Simulation summary

crystal; space group; theory; atomic volume [Å³/atom]
Co₂Ni₃; Immm; PET-OMat-S (machine-learned potential); 10.8
RuZn; Pm-3m; vdW-DF-cx; 13.3